α-titanium (P6₃/mmc), uniaxial strain ε = +0.75% along [0001] | LDA | D(E) averaged from about 0.2 eV below to about 0.2 eV above E_F: 1.066 states/eV per atom | mean magnitude of the group velocity on the Fermi surface: 2.764 10⁵ m/s | E_strain: 0.442 meV per atom | applied uniaxial stress (σ > 0 for tension): 0.984 GPa
Ir₃Ga (Pm3̄m) | rev-vdW-DF2 | D(E) averaged from about 0.2 eV below to about 0.2 eV above E_F: 1.162 states/eV per atom | mean magnitude of the group velocity on the Fermi surface: 2.915 10⁵ m/s | G_VRH: 86.90 GPa | aggregate Young's modulus Y (VRH): 236.6 GPa | elastic constant C11: 344.6 GPa | elastic constant C12: 253.5 GPa